First-principles data

r2SCAN gives Si: silicon with 1 Pd and 2 H added, and 1 Si removed, in charge state −1, structure cfa197 an energy change from the start of -0.93 eV.
r2SCAN predicts that Al2O3: the α-Al2O3(0001) surface with 2 F and 2 H added, structure 6f907d has an energy change from the start of -0.38 eV.
PBEsol gives HfO2: monoclinic HfO2 with 1 N, 1 Si and 1 H added, and 1 O removed, in charge state +2, structure dbcb93 an energy change from the start of -1.32 eV.